Simulation summary

With PBEsol+D3(BJ), we obtain for Na3BrI2 (space group Cc) (P1 order with 56% unlike pairs) (remark: doubtful: it includes the strain energy of another functional's geometry) a ΔE vs. Imm2 order of -0.743 meV atom⁻¹.